Compound	Symmetry	System	Functional	Remark	Result
Si	-	vacancy adjacent to a H interstitial defect, charge -1, C3v symmetry, local vibrational mode: the highest of 2, mainly a stretch of Si-H	DFT-r2SCAN	the ground state's spin is unsure	harmonic frequency shift on replacing the defect's hydrogen with deuterium -603.5 cm-1; harmonic isotopic frequency ratio ω_H/ωD (D substituted for the H atom of the defect) 1.391; isotopic shift Δν in the harmonic approximation (³⁰Si relative to ²⁸Si at a site 1.48 Å from the H of the defect) -2.3 cm-1
4H-SiC	-	vanadium incorporated on the Si sublattice adjacent to a native C interstitial, 4H polytype, charge -1, C3v symmetry, local vibrational mode: the only one, an asymmetric C-C-V stretch	DFT-r2SCAN	-	harmonic isotope shift ν(¹³C) − ν(¹²C) for substitution of the defect C atom -43.3 cm-1; harmonic isotope shift ν(¹³C) − ν(¹²C) for one C neighbor 1.38 Å from the defect's C -15.4 cm-1
monoclinic HfO2	P21/c	Si incorporated on the Hf sublattice adjacent to a F interstitial defect, charge -1, C1 symmetry, local vibrational mode: the 3rd highest of 4	DFT-r2SCAN	its lab check passed, but had no case like this	harmonic vibrational frequency shift on substituting ³⁰Si for the defect's ²⁸Si -6.7 cm-1; ¹⁶O → ¹⁸O isotope shift of the harmonic frequency for an O atom 1.60 Å from the defect Si atom -24.9 cm-1
GaN	-	vacancy on the Ga sublattice adjacent to a H interstitial defect, charge -1, C1 but nearly Cs symmetry, local vibrational mode: the 4th highest of 4, mostly of atoms other than the defect's H, in a phonon gap	DFT-r2SCAN	its lab check passed, but had no case like this	harmonic frequency shift on replacing the defect's hydrogen with deuterium -11.1 cm-1; harmonic isotopic frequency ratio ω_H/ωD (D substituted for the H atom of the defect) 1.024; ν_harm(¹⁵N) − ν_harm(¹⁴N) for substitution of one N at a distance of 1.03 Å from the defect H -11.0 cm-1
alpha-quartz SiO2	P3221	B on Si's site next to interstitial Na, charge +1, C1 symmetry, local vibrational mode: the 2nd highest of 4	DFT-r2SCAN	its lab check passed, but had no case like this; may lie within the host's longitudinal optical band	¹¹B→¹⁰B isotope shift of the harmonic frequency for the defect's B atom 28.9 cm-1; ¹⁶O → ¹⁸O isotope shift of the harmonic frequency for an O atom 1.36 Å from the defect B atom -14.7 cm-1